{"compound": "V_O–H complex near the Al2O3/Al0.25Ga0.75N(0001) interface", "system": "Ga-face (0001) Al0.25Ga0.75N/a-Al2O3 interface 1, 0.8 Å into the Al2O3", "method": "hybrid DFT (HSE06)", "remark": "one site in one model; not checked against measurements", "hydrogen binding energy relative to the interstitial 4.8 Å inside amorphous Al2O3, with the Fermi level at the Al0.25Ga0.75N conduction band minimum (positive if bound) [eV]": -0.08}